Calculated properties

When monoclinic Sc4PbGe3 (space group Cm, No. 8) is calculated with DFT (LDA), the V/N is 19.3 Å3/atom.
We ran r2SCAN+D3(BJ)-ATM on cubic RuZnGaAl (space group F-43m, No. 216) and found that its V/N is 13.8 Å3/atom.